Computed values

crystal & symmetry & system & theory & remark & result \\
\hline
Co2 Ge2 Hf1 & I4/mmm & - & DFT-HSE06 & doubtful: it includes the strain energy of another functional's geometry & ΔH$_f$ -0.3 eV per atom \\
Al1 In4 P3 Sb2 & Imm2 & - & DFT-PBEsol & - & VRH shear modulus G 27.50 GPa; VRH Young's modulus 71.21 GPa; ν$_{VRH}$ 0.295; estimated Vickers hardness (empirical correlation) 4.152 GPa; aggregate compressional wave velocity V$_P$ 4.378 km s⁻¹; transverse acoustic velocity v$_T$ in polycrystalline form 2.361 km s⁻¹ \\
Al1 B1 Ga2 P3 Sb1 & P3m1 & under biaxial strain of -0.75% in the (0001) plane & DFT-PBEsol & - & computed electronic band gap 0.0 eV \\
Hg2 U1 & P6/mmm & - & DFT (LDA) & - & electronic density of states near the Fermi level (within about 0.2 eV) 1.891 states/eV per atom; mean Fermi velocity ⟨v$_F$⟩ 1.702 10⁵ m/s; DOS spin polarization near E$_F$ 62.49 %; max. atomic spin moment m$_s$ 2.444 μB \\
Ca1 Ga1 N1 O1 & Pca2$_1$ & - & DFT-r2SCAN & - & median ħω of optical transitions 7.927 eV \\
Pb3GeSi10 & R3m & on the lattice of Sn3GeSi10 & DFT-PBEsol & - & electronic density of states near the Fermi level (within about 0.4 eV) 0.159 states/eV per atom \\
C$_4$H$_{10}$S & P1 & - & HSE06+D3(BJ) & - & computed electronic band gap 5.2 eV \\
Al3 O7 Sb1 & R3m & at the lattice parameters of Al$_3$PO$_7$ & DFT-PBEsol & - & harmonic mean of the directional hole effective masses 1.971 mₑ \\
PBr2 & P-1 & - & r²SCAN+D3(BJ) & - & harmonic mean of the directional hole effective masses 1.460 mₑ \\
Al4 Cu2 Ru1 & Cmmm & - & MACE-MPA-0 (machine-learned potential) & - & lowest optical phonon frequency at Γ (imaginary shown as negative) 85.70 1/cm \\
La1 Nb1 O6 Pb1 Zn1 & R3 & - & DFT-HSE06 & - & computed electronic band gap 4.3 eV \\
C3 Cr2 Ti2 & C2/m & - & OFR2 & - & ΔH$_f$ -0.6 eV per atom \\